Computed values

- amorphous Si₃₅.₈Sr₆.₈O₁₅.₅N₄₁.₉: r2SCAN+rVV10 (remark: a learned potential made the glass; this method failed its lab check; its conductivities tend to be low) thermal conductivity at 600 K from Allen-Feldman theory 1.20 W/(m·K)
- amorphous In₁₈Zn₁₀.₄W₆.₁Ga₃.₈O₆₁.₆: r2SCAN+rVV10 (remark: a learned potential made the glass; this method failed its lab check; its conductivities tend to be low) thermal conductivity at 600 K from Allen-Feldman theory 0.793 W/(m·K)
- amorphous Si55H45 at 2.042 g/cm³: r2SCAN+rVV10 (remark: a learned potential made the glass; this method failed its lab check; its conductivities tend to be low) thermal conductivity at 600 K from Allen-Feldman theory 0.611 W/(m·K)
- amorphous Si82Na12Ca6 oxide: r2SCAN+rVV10 (remark: a learned potential made the glass; this method failed its lab check; its conductivities tend to be low) thermal conductivity at 100 K from Allen-Feldman theory 0.439 W/(m·K), thermal conductivity at 150 K from Allen-Feldman theory 0.604 W/(m·K), thermal conductivity at 200 K from Allen-Feldman theory 0.718 W/(m·K), thermal conductivity at 250 K from Allen-Feldman theory 0.802 W/(m·K), thermal conductivity at 400 K from Allen-Feldman theory 0.951 W/(m·K), thermal conductivity at 500 K from Allen-Feldman theory 1.01 W/(m·K)
- amorphous Si66Mg34 oxide: r2SCAN+rVV10 (remark: a learned potential made the glass; this method failed its lab check; its conductivities tend to be low) thermal conductivity at 600 K from Allen-Feldman theory 1.18 W/(m·K)
- amorphous Si₂₁.₁Al₁₂Sr₃.₃O₆₃.₆: r2SCAN+rVV10 (remark: a learned potential made the glass; this method failed its lab check; its conductivities tend to be low) thermal conductivity at 100 K from Allen-Feldman theory 0.440 W/(m·K), thermal conductivity at 150 K from Allen-Feldman theory 0.626 W/(m·K), thermal conductivity at 200 K from Allen-Feldman theory 0.757 W/(m·K), thermal conductivity at 250 K from Allen-Feldman theory 0.852 W/(m·K), thermal conductivity at 400 K from Allen-Feldman theory 1.02 W/(m·K), thermal conductivity at 500 K from Allen-Feldman theory 1.08 W/(m·K)
- amorphous Zr₁₆.₄Ti₁₂.₈Nb₃.₆O₆₇.₃: r2SCAN+rVV10 (remark: a learned potential made the glass; this method failed its lab check; its conductivities tend to be low) thermal conductivity at 100 K from Allen-Feldman theory 0.480 W/(m·K), thermal conductivity at 150 K from Allen-Feldman theory 0.697 W/(m·K), thermal conductivity at 200 K from Allen-Feldman theory 0.856 W/(m·K), thermal conductivity at 250 K from Allen-Feldman theory 0.969 W/(m·K), thermal conductivity at 400 K from Allen-Feldman theory 1.15 W/(m·K), thermal conductivity at 500 K from Allen-Feldman theory 1.21 W/(m·K)
- amorphous In₁₆.₂Sn₁₂Al₉.₄O₆₂.₄: r2SCAN+rVV10 (remark: a learned potential made the glass; this method failed its lab check; its conductivities tend to be low) thermal conductivity at 600 K from Allen-Feldman theory 0.920 W/(m·K)
- amorphous GeSiSbSe (atomic ratio Ge:Si:Sb:Se = 12:28:14:46): r2SCAN+rVV10 (remark: a learned potential made the glass; this method failed its lab check; its conductivities tend to be low) thermal conductivity at 100 K from Allen-Feldman theory 0.137 W/(m·K), thermal conductivity at 150 K from Allen-Feldman theory 0.148 W/(m·K), thermal conductivity at 200 K from Allen-Feldman theory 0.154 W/(m·K), thermal conductivity at 250 K from Allen-Feldman theory 0.157 W/(m·K), thermal conductivity at 400 K from Allen-Feldman theory 0.161 W/(m·K), thermal conductivity at 500 K from Allen-Feldman theory 0.162 W/(m·K)
- amorphous Zr₁₀.₆Ta₉Al₈.₇Hf₅O₆₆.₇: r2SCAN+rVV10 (remark: a learned potential made the glass; this method failed its lab check; its conductivities tend to be low) thermal conductivity at 600 K from Allen-Feldman theory 1.05 W/(m·K)
- amorphous SnGeSbTe (atomic ratio Sn:Ge:Sb:Te = 5:50:10:35): r2SCAN+rVV10 (remark: a learned potential made the glass; this method failed its lab check; its conductivities tend to be low) thermal conductivity at 600 K from Allen-Feldman theory 0.179 W/(m·K)
- amorphous GeTeSe (atomic ratio Ge:Te:Se = 44:18:38): r2SCAN+rVV10 (remark: a learned potential made the glass; this method failed its lab check; its conductivities tend to be low) thermal conductivity at 600 K from Allen-Feldman theory 0.171 W/(m·K)
- amorphous SiBC:H (62 at.% Si, 18 at.% B, 5 at.% C and 15 at.% H, 2.402 g/cc): r2SCAN+rVV10 (remark: a learned potential made the glass; this method failed its lab check; its conductivities tend to be low) thermal conductivity at 100 K from Allen-Feldman theory 0.402 W/(m·K), thermal conductivity at 150 K from Allen-Feldman theory 0.536 W/(m·K), thermal conductivity at 200 K from Allen-Feldman theory 0.615 W/(m·K), thermal conductivity at 250 K from Allen-Feldman theory 0.664 W/(m·K), thermal conductivity at 400 K from Allen-Feldman theory 0.730 W/(m·K), thermal conductivity at 500 K from Allen-Feldman theory 0.748 W/(m·K)
- amorphous Sb30Ge26Se44: r2SCAN+rVV10 (remark: a learned potential made the glass; this method failed its lab check; its conductivities tend to be low) thermal conductivity at 100 K from Allen-Feldman theory 0.151 W/(m·K), thermal conductivity at 150 K from Allen-Feldman theory 0.159 W/(m·K), thermal conductivity at 200 K from Allen-Feldman theory 0.162 W/(m·K), thermal conductivity at 250 K from Allen-Feldman theory 0.164 W/(m·K), thermal conductivity at 400 K from Allen-Feldman theory 0.166 W/(m·K), thermal conductivity at 500 K from Allen-Feldman theory 0.166 W/(m·K)
- amorphous Hf75Ti16Sr9 oxide: r2SCAN+rVV10 (remark: a learned potential made the glass; this method failed its lab check; its conductivities tend to be low) thermal conductivity at 600 K from Allen-Feldman theory 0.955 W/(m·K)
- amorphous Zn₂₀.₃In₁₄.₁Ga₉.₇O₅₅.₉: r2SCAN+rVV10 (remark: a learned potential made the glass; this method failed its lab check; its conductivities tend to be low) thermal conductivity at 600 K from Allen-Feldman theory 0.857 W/(m·K)